low quartz (SiO₂), v_O-C_Si, overall spin moment 1 μB when the defect charge is +1, 0 μB when it is 0, metastable arrangement when it is +1 / DFT-r2SCAN (remark: one charge is never the lowest (negative U); such energies were too low in their lab check) / vertical photoluminescence energy for electron capture at charge +1: 1.23 eV / vertical photoionisation energy for hole release from charge state +1: 5.38 eV
zincblende Al₀.₇₅Sc₀.₂₅N containing substitutional Si (2.08 at.%, cation basis) and C (2.08 at.%, anion basis), fully relaxed, single Al₃₅Sc₁₂SiCN₄₇ SQS / DFT-PBEsol (remark: not checked against measurements) / ΔE vs. wurtzite (B4): 88.6 meV per formula unit
IrCl₃ + (CH₃)₂NNH₂ → Ir(CH₃N(CH₃)NH)Cl₂ + HCl (protonolysis, gas phase) / ωB97X-D3(BJ) / entropy of activation at 298 K and 1 bar relative to the separated reactants on the triplet path: -188.3 J/(mol K) / ZPE correction to ΔH‡ (triplet surface, relative to separated reactants): -7.6 kJ mol⁻¹
Mo substituting for Sc at the Σ11 (113)[1-10] symmetric tilt grain boundary in L12 Al3Sc, one solute atom per 1.11 nm² / DFT-r2SCAN (remark: not checked against measurements) / Rice-Wang ΔW_sep per solute, most favorable free-surface site on either side of the fracture (< 0 embrittling): 0.21 eV / solute-induced change in work of separation, with the solute at its most stable site on either fracture surface: 0.03 J/m2 / energy to transfer the solute from a substitutional site in bulk Al₃Sc to its most stable site on either fracture surface: -0.61 eV
amorphous hydrogenated silicon carbide (a-SiC:H) containing 42 at.% hydrogen (Si₄₀C₄₄H₆₀ model), reaction Si-CH3 + CH3OH → Si-OCH3 + CH4 of one molecule with one Si-CH3 bond, one reaction site selected for a low transition state, bond length 1.85 Å, 4 C on the attacked Si, 3 H and 1 Si on the leaving C, angles to that bond at C of 105°, 111° and 116° / r2SCAN+rVV10 (remark: not checked against measurements; the glass is a bond-switching model) / pre-reaction complex (PRC) formation energy from the free gas molecule and the empty glass host: 0.09 eV
the gas-phase ligand exchange HfHF3 + SiH4 → HfH2F2 + SiH3F / transition-state theory with Eckart tunneling on ωB97M-V//ωB97X-D3(BJ) (remark: not checked against measurements) / log10 of the per-collision reaction probability at 100 °C in the high-pressure limit: -17.9 / log10 of the per-collision reaction probability at 200 °C in the high-pressure limit: -15.0 / log10 of the per-collision reaction probability at 300 °C in the high-pressure limit: -13.1 / log10 of the per-collision reaction probability at 400 °C in the high-pressure limit: -11.7
gas-phase protolysis Pt(CH3)2(cod) + CH3CH2OH → Pt(CH3CH2O)(CH3)(cod) + CH4, cod: 1,5-cyclooctadiene / r2SCAN-D4//ωB97X-D3(BJ) (remark: the same calculation in ωB97M-V missed its lab check on activation energies) / activation enthalpy at 298 K relative to the separated reactants on the singlet surface: 102.1 kJ mol⁻¹
the gas-phase protolysis Ir(EtCp)(CO)2 + HI → IrI(CO)2 + EtCpH, EtCpH: 1-ethylcyclopentadiene / ωB97X-D3(BJ) / Ir–C bond distance (reacting bond, first reactant): 2.23 angstrom / Ir–C Mayer bond order in the first reactant (reacting bond): 1.79 / q(Ir) (Hirshfeld, reactant 1): 0.04 e / bond distance d(H–I) (reactant 2, reacting bond): 1.61 angstrom / Mayer bond order of the second reactant's reacting hydrogen–iodine bond: 0.99
solid Mg(C2H12B2N)2(dme) (C2H12B2N has SMILES [BH3-][N+]([BH3-])(C)C), molecular crystal, sp. gr. C2/c, Z(primitive) = 4 / rev-vdW-DF2 (remark: this method missed its lab check on differences between like compounds; melting and decomposition are ignored; this method overstates metal-organics' vapor pressures, on average over tenfold; this functional's sublimation energies depend on the pseudopotentials) / decimal logarithm of the saturated vapour pressure in Pa at 25 °C: -6.1 / decimal logarithm of the saturated vapour pressure in Pa at 150 °C: 0.5 / decimal logarithm of the saturated vapour pressure in Pa at 200 °C: 2.1 / decimal logarithm of the saturated vapour pressure in Pa at 250 °C: 3.5 / T_sub(P_vap = 1 Torr): 472 K
gaseous YCp2Br, name: bromobis(cyclopentadienyl)yttrium / binary-encounter-Bethe (BEB) theory on G0W0 levels//ωB97X-D3(BJ) (remark: not checked against measurements) / σ_max (total electron-impact ionization): 33.1 Å² / electron energy at the ionization cross section maximum: 68 eV
β-Si3N4 (space group P63/m), Al on Si's site next to interstitial H, net spin 0 μB at charge 0 and 1 μB at charge -1, in a metastable form at charge 0 / DD-r2SCAN (remark: a lower electronic state was found; one charge is never the lowest (negative U); one vibration describes it poorly; from an extrapolated curve; such barriers missed their lab check, and real ones can be far lower) / classical thermal barrier for electron capture from the 1D configuration-coordinate model, starting charge state 0: 0.07 eV
MgO (space group Fm-3m), Ga on Mg's site next to Ga on Mg's site, charge 0, atom: Ga with 6 O at 2.00 to 2.09 Å, part of the defect / r2SCAN ΔSCF (remark: such values missed their lab check, which had only other elements) / ΔE_B(Ga 2p) relative to Ga_Mg (q = +1): -0.60 eV / initial-state contribution to the Ga 2p core-level shift relative to substitutional Ga on the Mg site in charge state +1: -0.39 eV / final-state screening term in ΔE_B(Ga 2p) relative to Ga_Mg(q = +1): -0.21 eV
pristine Al(111) surface, reaction B2H6 → H* + B2H5* (dissociative adsorption), in-plane supercell area 1.10 nm² / r2SCAN+rVV10 / TS bond length of the B–H bond that is cleaved: 1.63 angstrom / lower bound on ν‡ (imaginary mode, absolute value): 540 cm-1
amorphous 1:2:1 indium-gallium-zinc oxide, O atom (neighbours Ga at 1.84 Å (which has 3 O), Ga at 1.88 Å (5 O), Zn at 2.01 Å (4 O), Zn at 2.49 Å (5 O); 4.88 Å from the defect) at an O vacancy holding one H (charge 0; as H on metal; the missing O was bonded to 1 In and 2 Ga; nearest metals Ga at 1.8 Å, Ga at 2.3 Å, Ga at 3.1 Å, In at 3.4 Å and Ga at 3.5 Å) / DFT-r2SCAN (remark: a learned potential made the glass; this form is never the stable one in HSE06) / spin-up minus spin-down s-electron count in the atomic PAW sphere: 0.009 electrons / p contribution to the atom's net spin in its projector augmented-wave (PAW) sphere: 0.072 electrons
OSG (SiCOH) with one methyl group per Si atom (modeled as Si₂₂C₂₂O₃₃H₆₆), one NO molecule, most stable location in one simulation box, center-to-nearest-atom distance in undisturbed glass: 2.36 Å, shortest contact: O···H 2.67 Å / rev-vdW-DF2 on r2SCAN+rVV10 geometries (remark: not checked against measurements; the glass is a bond-switching model; the search can miss sites where the gas takes an electron or reacts) / insertion energy (from the gas phase, negative when bound): -0.26 eV
the reaction AlCl2F* → AlCl2* + F* on Al/Ir-terminated IrAl(110) precovered with 11.7 F per nm², 1.02 nm² cell / RPBE//rev-vdW-DF2 (remark: the layer has a lower arrangement that the search missed; the surface itself rearranges; the layer rearranges into a higher form than its reference, and a lower one may exist; may include a further rebuilding of the surface; only an estimate, as no saddle converged; the clean surface's value is doubtful) / transition-state energy relative to that on the clean surface, both referenced to the gas phase: 1.49 eV
reaction Co(acac)3(g) + Si2H6(g) → CoSi2(s) + 3 CH3CCH(g) + 6 CO(g) + 15/2 H2(g), acac: acetylacetonate / r2SCAN+rVV10//rev-vdW-DF2 (remark: this method missed its lab check, putting depositions too far uphill) / electronic reaction energy ΔE_r: 14.91 eV / Gibbs reaction energy at 200 °C, all gases at 1 bar each: 3.09 eV / Gibbs reaction energy at 300 °C, all gases at 1 bar each: 1.00 eV / Gibbs reaction energy at 400 °C, all gases at 1 bar each: -1.10 eV
hydroxylated monoclinic HfO₂(1̄11) surface (2.3 terminal OH/nm², 2.3 bridging OH/nm²), W atom (in Cl5W; bonded to 5 Cl, and to O of the surface) of reacted WCl6 (split into Cl5W (on Hf and O) and Cl (on Hf)), areal coverage of 0.76 per square nanometer / PBEsol ΔSCF on r2SCAN+rVV10 geometries (remark: its lab check passed, but had no case like this; its calibration, in a metal, may not carry over; other products may be lower; less sure, as electrons probably drifted into a level that the hole pulls down; functionals disagree widely; less sure for a transition metal in a compound) / W 4f7/2 binding energy (referenced to the vacuum level of the adsorbate-free surface, calibrated to one measured line): 40.54 eV
the reaction ZrCp2Cl* → ZrCpCl* + (Cp)* on Al-terminated D023-ZrAl3(110) / optB88-vdW//rev-vdW-DF2 (remark: the same calculation in rev-vdW-DF2 missed its lab check; the barrier may be far too high, as the path may not begin at the reactant's lowest pose) / intrinsic activation energy of the surface step, from the adsorbed reactant: 0.85 eV
bare Ir(111) surface, C atom (bonded to 2 H, N and C; one of 6 alike) of intact adsorbed Ta(NtBu)(NEt2)3, areal coverage of 0.63 per square nanometer / r2SCAN ΔSCF on r2SCAN+rVV10 geometries (remark: not checked against measurements) / core-level C 1s binding-energy shift (relative to C bonded to 2 H, N and C in gaseous Ta(NtBu)(NEt2)3, a mean over 6 such atoms, after adding the adsorbate-free surface's work function): -0.40 eV / initial-state part of the C 1s shift (relative to C bonded to 2 H, N and C in gaseous Ta(NtBu)(NEt2)3, a mean over 6 such atoms, after adding the adsorbate-free surface's work function): 1.82 eV / final-state (screening) part of the C 1s shift (relative to C bonded to 2 H, N and C in gaseous Ta(NtBu)(NEt2)3, a mean over 6 such atoms, after adding the adsorbate-free surface's work function): -2.22 eV
NF₃ over fluorinated c-In₂O₃(111) (bixbyite, 3.4 F_br per nm²), molecularly adsorbed at 0.56 per nm² / HSE06-D3//r2SCAN+rVV10 (remark: not checked against measurements; at best metastable, as a reacted form is lower in r2SCAN+rVV10) / E_ads (negative for stable adsorption): -0.30 eV
hexagonal La2O3 (space group P-3m1), Ni on La's site, charge -1, spin 1, about C3v symmetry, nucleus: O with 1 Ni at 2.00 Å and 3 La at 2.33 Å, 2.0 Å from the atom with the most spin / PBEsol on HSE06 geometries / ¹⁷O hyperfine coupling (A_xx + A_yy + A_zz)/3: -16.8 MHz / ¹⁷O dipolar hyperfine coupling T (A∥ = a_iso + 2T): -9.41 MHz / e²qQ/h for ¹⁷O: -4.13 MHz / atomic spin population (Voronoi partitioning): 0.118 electrons
SnSSe(Se-Sn-S)/SnS₂, halfway between AbC AbC and AbC BcA, SnSSe on top and its atoms listed from the bottom, stacking listed bottom to top, anions in uppercase, layers strained to a common in-plane lattice constant / r2SCAN+rVV10 (remark: not checked against measurements) / bilayer energy minus that of the AbC AbC stacking sequence: 19.50 meV per unit cell / interlayer spacing d (between the facing atomic planes): 3.275 angstrom / potential step ΔV (upper minus lower vacuum): -271.2 mV
anatase TiO2 with 1 Mg for Ti and 1 W for Ti in 16 formula units, lowest arrangement found, stress-free, space group Pmm2, the ideal anatase cell's axes a ≤ b, single domain at 0 K and fixed strain / DFT (LDA) (remark: the same calculation in r2SCAN+rVV10 missed its lab check) / mean static dielectric constant ε_0: 41.7 / static dielectric constant along a: 56.9 / b-axis static k value: 44.3 / c-axis static κ: 24.0